formula  symmetry  case  method  remark  energy of substitution [eV]
trigonal Pd2In3  P-3m1, #164  Re on the Pd site (RePd), 1 in every 12 substituted  BEEF-vdW  doubtful: it includes the strain energy of another functional's geometry  2.64